DFT results

| formula | case | functional | remark | result |
|---|---|---|---|---|
| hydroxylated wz-ZnO(0001) (5.6 μ-OH nm⁻²) | In atom (bonded to 2 O of the surface) of the adsorbed product of the step O-H* + InCp → O-In* + CpH, coverage 0.92 × 10¹⁴ cm⁻² | r2SCAN ΔSCF on r2SCAN+rVV10 geometries | not checked against measurements; the slab has an unscreened polarization field; the product may have lower forms | core-level In 3d5/2 binding-energy shift (relative to In bonded to 5 C in gaseous InCp) -2.91 eV; initial-state part of the In 3d5/2 shift (relative to In bonded to 5 C in gaseous InCp) -1.59 eV; final-state (screening) part of the In 3d5/2 shift (relative to In bonded to 5 C in gaseous InCp) -1.32 eV |
| bare bixbyite In2O3(111) | surface In atom (bonded to 5 O, and to N of the adsorbate; 1.0 Å below the adsorbate-free surface's top heavy atom; one of 2 alike) beside intact adsorbed HfCp(NMe2)3, coverage 0.56 per nm² | PBEsol ΔSCF on r2SCAN+rVV10 geometries | its lab check passed, but had no case like this; at best metastable, as a reacted form is lower | In 3d5/2 chemical shift referenced to the substrate's own In 3d5/2 line 0.08 eV |